{"formula": "B at the Σ17 (530)[001] symmetric tilt grain boundary in bcc Mo", "case": "one solute atom per 0.87 nm²", "xc": "r2SCAN meta-GGA", "remark": "this method missed its lab check", "E_seg,min (from a bulk Mo interstitial site, negative if bound) [eV]": -3.23}